Computed values

| formula | symmetry | system | method | D(E) averaged from about 0.2 eV below to about 0.2 eV above EF [states/eV per atom] |
|---|---|---|---|---|
| AsSiTa | P4/nmm, #129 | -0.5% biaxial strain in the (001) plane | DFT (PBE) | 0.238 |